Simulation summary

bond scission of adsorbed SiFCH₃ that gives SiCH₃* and F* on tungsten (110) | harmonic transition-state theory on rev-vdW-DF2 (remark: this method missed its lab check on barriers) | log₁₀ of the forward rate constant kf (s⁻¹) at 200 °C: 12.0 | log₁₀ of the forward rate constant kf (s⁻¹) at 300 °C: 12.1 | log₁₀ of the forward rate constant kf (s⁻¹) at 400 °C: 12.2 | base-10 logarithm of the per-site reverse rate constant in s⁻¹ at 300 °C and unit coverages: 7.2
C (space group Fd-3m), in uniaxial strain normal to (110), lateral lattice held | DFT (r2SCAN) (remark: not checked against measurements; approximate; only a few wavevectors were tested) | ideal strength (true stress, limited by elastic instability): 115.0 GPa | critical engineering tensile strain εc for the first lattice instability: 19.2 %
Cu(111)/RhSi(001) (fcc/B20) heterointerface, sequence from the lowest layer up, 15:4 near-coincidence of surface cells, strains within 2.4%, 6° rotation between one crystal's close-packed rows and the next's | RPBE (remark: the same calculation in r2SCAN missed its lab check; an idealized interface) | work of adhesion between the lower Cu and the upper RhSi: 1.60 J/m2
C interstitial within a freestanding 1T-PtSe2 monolayer | hybrid DFT (HSE06) (remark: the same atoms are lower as another defect; a hybrid suits the metal reservoir poorly; not checked against measurements) | formation energy when neutral (from graphite): 4.04 eV
bixbyite indium oxide (space group Ia-3), W dopant on an In site, In site with C2 symmetry, charge state +3, free-carrier scattering neglected, defect concentration 1 × 10²⁰ cm⁻³ | PBEsol (partly with r2SCAN force constants) + T-matrix and Boltzmann transport (remark: the same calculation in r2SCAN missed its lab check on dopants that give free carriers) | lattice thermal conductivity at room temperature with defect scattering from the mass difference only: 12.2 W/m·K
NH2 adlayer on the Ru(10-11) surface, surface cell area 0.93 nm² | rev-vdW-DF2 | φ (coverage 1.1 nm⁻²): 4.74 eV | mean net charge per adsorbate from Bader analysis, coverage 1.1 per nm²: -0.31 e | φ (coverage 4.3 nm⁻²): 3.64 eV | mean net charge per adsorbate from Bader analysis, coverage 4.3 per nm²: -0.35 e | φ (coverage 7.6 nm⁻²): 2.84 eV | mean net charge per adsorbate from Bader analysis, coverage 7.6 per nm²: -0.37 e
gallium nitride, complex formed by an Al dopant on a Ga site and a vacancy on the Ga sublattice, charge 0, spin 3/2, about Cs symmetry, nucleus: Ga with 4 N at 1.91 to 1.96 Å, 3.83 Å from the atom with the most spin, mean of 2 alike | r2SCAN on HSE06 geometries (remark: the sign means little, as η is near 1) | ⁶⁹Ga quadrupole coupling constant: 8.18 MHz
bare m-HfO2(001) surface, O atom (in ClMoO2; bonded to Mo) of reacted MoO2Cl2 (split into ClMoO2 (on Hf and O) and Cl (on Hf)), θ = 0.95 nm⁻² | HSE06 ΔSCF on r2SCAN+rVV10 geometries (remark: its lab check passed, but had no case like this; the surface is metastable, as it has a lower form; other products may be lower) | O 1s binding energy (referenced to the vacuum level of the adsorbate-free surface, calibrated to one measured line): 536.47 eV | O 1s BE shift from the substrate signal: 0.43 eV
surface reaction HCOOH_ads → COOH_ads + H_ads on single-crystal Mo(110) | RPBE//rev-vdW-DF2 (remark: not checked against measurements) | reaction energy with each species adsorbed separately: -0.51 eV
Cl occupying the oxygen site in a-Ga2O3, at an O site with original Ga–O bond lengths of 1.86, 1.86 and 1.91 Å | HSE06 (relaxed in HSE06) (remark: a learned potential made the glass; not checked against measurements; one site in one model) | incorporation energy of ½Cl2 into the O vacancy (initial charge 0, final charge +1, Fermi energy at the CBM, negative if exothermic): -0.45 eV | incorporation energy of ½Cl2 into the O vacancy (initial charge +2, final charge +1, Fermi energy at the CBM, negative if exothermic): -3.34 eV
gas-phase dissociative electron attachment e⁻ + Zr(MeCp) → Zr⁻ + MeCp | ωB97M-V//ωB97X-D3(BJ) (remark: not checked against measurements; a ground state's spin is unsure; an atom's spin-orbit lowering may be too small) | thermochemical threshold Eth(0 K): 3.59 eV
gaseous [Zn(NH2)2]2 | PBE0-D3(BJ) | molecular dipole: 0.00 D | HOMO level: -6.20 eV | theoretical E_gap (HOMO-LUMO): 5.34 eV | E_ZPE: 271.3 kJ/mol | S°(298 K): 423 J/(mol K) | harmonic frequency of the strongest IR band: 778 1/cm
TiN(111), with a full layer of NH in the places of the next N versus amorphous HfO2 with 6.7 OH per nm², initial uptake of MoO2Cl2 after the inhibitor (dimethylamino)trimethylsilane (100 Pa; a full layer wherever it stays), precursor partial pressure 10 Pa | transition-state theory on r2SCAN+rVV10 (no better than guessing on published processes) (remark: this method missed its lab check on sticking probabilities; first steps on ideal surfaces, not a film's selectivity; one patch of a glass that a learned potential made; the limits are for a further step that takes 1 s or no time; this approach missed its lab check on selectivity) | lower limit of log10 of the uptake rate on NH-covered TiN over that on HfO2 (250 °C): -2.4 | upper limit of log10 of the uptake rate on NH-covered TiN over that on HfO2 (250 °C): 1.6
isolated neutral Ne–Ba atom pair, for the lowest-energy unrestricted determinant found | scalar-relativistic r2SCAN | N↑ − N↓ at 0.2 Å separation: 0.00 | N↑ − N↓ at 0.25 Å separation: 0.00 | N↑ − N↓ at 0.3 Å separation: 0.00 | N↑ − N↓ at 0.4 Å separation: 2 | N↑ − N↓ at 0.45 Å separation: 4 | N↑ − N↓ at 0.5 Å separation: 4
HfO2:Gd (6.25 cat%) in the monoclinic P21/c phase with compensating V_O on 1.56% of sites, Hf30Gd2O63 SQS supercell, one configuration, matched to the polar phase's (001) plane at -2% biaxial strain, own lowest-energy orientation | r2SCAN+rVV10 | average Bader charge of Gd: 2.19 e | average Bader charge of Hf: 2.71 e | average Bader charge of O: -1.36 e
α-cristobalite SiO2(101) surface with 4.9 single silanols/nm², etch step (*O)2SiF2 + PF5(g) → (*O)SiF3 + *OPF4 (PF5 breaking the Si-O back bond; once the site has reacted with 1 HF), 1.63 nm² surface cell | r2SCAN+rVV10 | final-state length of the newly formed Si–F bond: 1.58 Å | final-state length of the newly formed O–P bond: 1.61 Å
Hf2Si2O5N2 (amorphous), reaction Hf-O + H2O → Hf-OH + H-O of one molecule with one Hf-O bond, avg. over 3 typical bond sites | rev-vdW-DF2 on r2SCAN+rVV10 geometries (remark: the same calculation in r2SCAN+rVV10 missed its lab check on reaction energies; a learned potential made the glass; the search is unsure in glasses with a metal; many such bonds gave no path; at some sites the attacked bond doesn't fully break) | overall reaction energy from the free gas molecule and guest-free glass to the product (negative if downhill): 0.56 eV
the aqueous cleavage of the Si-N bond of Si(OH)3-NH2 (a cluster model of silicon nitride) by water, 3 further explicit waters, in pure water, associative path | LC-ωPBE-D3(BJ)/SMD//B3LYP-D4 (remark: this method missed its lab check) | free energy of the pre-reaction complex with respect to the isolated reactants at 25 °C: 11.2 kJ/mol | free energy of activation from the separated reactants to the first transition state at 25 °C (Si–O bond formation with 2 hydrogen transfers): 52.7 kJ/mol | ΔG(INT) vs. separated reactants (adduct, 25 °C): -7.8 kJ/mol | Gibbs free energy of TS2 (Si–N bond cleavage) relative to the separated reactants at 25 °C: 10.6 kJ/mol | Gibbs energy ΔG of the post-reactive complex relative to the reactants at infinite separation (25 °C): -38.2 kJ/mol
step in which adsorbed Ti(CH3)Cl3 and adsorbed SiH3 react to give adsorbed Ti(CH3)Cl2 and adsorbed SiH3Cl on Si-terminated C54-TiSi2(111) | optB88-vdW//rev-vdW-DF2 (remark: this method puts whole depositions too far uphill; a pose that displaces a surface atom is lower; a pose with a barely broken bond is lower) | reaction energy with each species adsorbed separately: 0.62 eV
copper (space group Fm-3m), free-standing (100) slab, 1.43 nm thick,, 8-monolayer film, J ∥ [011], 300 K | RPBE on rescaled r2SCAN geometries (remark: not checked against measurements) | ballistic conductance per width G/W at -0.2 eV relative to the Fermi level: 20.3 G₀/nm | ballistic conductance per width G/W at -0.1 eV relative to the Fermi level: 20.2 G₀/nm | ballistic conductance per width G/W at +0.1 eV relative to the Fermi level: 20.9 G₀/nm | ballistic conductance per width G/W at +0.2 eV relative to the Fermi level: 21.2 G₀/nm
gaseous SnEt4, name: tetraethyltin | ωB97X-D3(BJ) | Sn(center)–C(ligand) distance: 2.143 Å | C-Sn-C bond angle (min.): 108 degrees | largest angle subtended at Sn by two C atoms: 111 degrees
HfSi(210) surface reaction CH2NH2* → CH2NH* + H* (Si-terminated slab, cell edges b < c < a) | optB88-vdW//rev-vdW-DF2 (remark: the same calculation in rev-vdW-DF2 missed its lab check) | barrier height from the adsorbed reactant to the transition state: 1.06 eV
niobium carbide (space group Fm-3m), Ru diffusion via vacancies, at a Nb lattice site with a paired Nb vacancy, rich limits bounded by the pure elements or by spontaneously forming vacancies, no competing compounds included | optB86b-vdW on r2SCAN geometries (remark: the same calculation in r2SCAN missed its lab check; diffusion in real samples may be far faster) | Q with thermal equilibrium vacancies (Nb-rich limit): 7.73 eV | Q with thermal equilibrium vacancies (C-rich limit): 7.61 eV
antipolar orthorhombic (Pbca) HfO2 with Co on 3.12% of the cation sites and compensating vacancies on 1.56% of the O sites, stress-free, one quasi-random Hf31CoO63 cell | DFT (LDA) (remark: not checked against measurements) | shortest pseudocubic lattice parameter: 4.944 Å | intermediate-length cell edge in the pseudocubic setting: 5.008 Å | longest edge of the pseudocubic cell: 5.170 Å
InCl(NSi2H6)⁺ + Cl + 2e⁻ channel in electron ionization of gaseous InCl2(NSi2H6) | CCSD(T)//ωB97X-D3(BJ) (remark: not checked against measurements) | thermochemical threshold Eth(0 K): 11.19 eV
low-density amorphous structure of InGaZnO4 at 5.24 grams per cubic centimetre, O atom (bonded to 1 In, 1 Ga and 1 Zn; 2.87 Å from the defect) at an O vacancy holding one H (charge -1; as H on metal; the missing O was bonded to 1 Ga and 2 Zn; nearest metals Zn at 1.6 Å, Ga at 1.7 Å, Zn at 2.1 Å, Zn at 2.8 Å and Zn at 3.7 Å) | DFT (r2SCAN) (remark: not checked against measurements; a learned potential made the glass; it may ionize in a larger cell; metals trap two of the electrons, and in HSE06 such forms are almost never as stable as charge +1; without the cell's charged background, about 0.2 eV higher per unit of positive charge; with the core hole its sign may differ) | initial-state O 1s core-level shift (CLS) from the mean O binding energy in the defect-free film: -0.28 eV | defect-induced initial-state shift in the O 1s binding energy of the same atom: -0.19 eV
amorphous In-Ga-Zn oxide (In:Ga:Zn = 2:1:2), O atom (bonded to 3 In and 1 Zn; 2.54 Å from the defect) at an O vacancy holding two H (charge 0; as two H on metals; the missing O was bonded to 2 In and 2 Zn; nearest metals In at 2.2 Å, In at 2.2 Å, Zn at 2.6 Å, Zn at 3.1 Å and In at 3.7 Å) | DFT (r2SCAN) (remark: not checked against measurements; a learned potential made the glass; with the core hole its sign may differ) | initial-state O 1s core-level shift (CLS) from the mean O binding energy in the defect-free film: 0.14 eV | defect-induced initial-state shift in the O 1s binding energy of the same atom: 0.04 eV
bridged organosilica glass (SiCOH) with 25% CH2 and 75% O bridges (simulated as Si32C16O48H32), one CO molecule | transition-state theory on r2SCAN+rVV10 (remark: not checked against measurements; the glass is a bond-switching model; uncertain by an order of magnitude or more; a real film may be far more permeable; in some cells the top is approximate, as no saddle converged) | log10 P (P in mol m⁻¹ s⁻¹ Pa⁻¹, dilute gas, 25 °C, median of 5 cells): -23.8 | log10 P (P in mol m⁻¹ s⁻¹ Pa⁻¹, dilute gas, 200 °C, median of 5 cells): -20.5 | log10 P (P in mol m⁻¹ s⁻¹ Pa⁻¹, dilute gas, 400 °C, median of 5 cells): -18.8
hexagonal germanium dioxide, vacancy on the O sublattice, charge +1, spin 1/2, about C1 symmetry, nucleus: O with 2 Ge at 1.74 to 1.77 Å, 1.77 Å from the atom with the most spin, the lower in isotropic coupling's size of 2 such | r2SCAN on HSE06 geometries (remark: this charge is never the stable one) | ¹⁷O quadrupole coupling constant: -6.51 MHz | ∫(ρ↑ − ρ↓) dV over the atom's Voronoi cell: 0.127 electrons
SiCl2 adsorbed at the (011) face of PtSi with Si termination (axis convention b < a < c) | detailed balance with unit sticking on r2SCAN+rVV10//rev-vdW-DF2 (remark: the same calculation in rev-vdW-DF2 missed its lab check on binding energies) | log10 of the desorption rate constant in s⁻¹ at 200 °C: -7.9 | log10 of the desorption rate constant in s⁻¹ at 300 °C: -3.6 | log10 of the desorption rate constant in s⁻¹ at 400 °C: -0.6
gas-phase reaction Hf2I8 → 2 HfI4 | r2SCAN+rVV10//PBE0-D3(BJ) (remark: not checked against measurements) | heat of dissociation at 298 K: 17.9 kJ/mol
first transition state in the aqueous cleavage of the Si-O bond of SiH-O at a corner of the cage Si4O6, whose other corners bear H (a cluster model of hydrogen silsesquioxane) by H3PO4, 3 further explicit waters, etchant at 1 mol/L, associative path; at this point: Si-O forms | B3LYP-D4/C-PCM | silicon–oxygen separation along the bond to the leaving group: 1.673 Å | magnitude of the imaginary vibrational frequency: 72 1/cm | silicon–oxygen separation along the forming bond: 2.180 Å | angle between the forming bond and the leaving-group bond: 84 degrees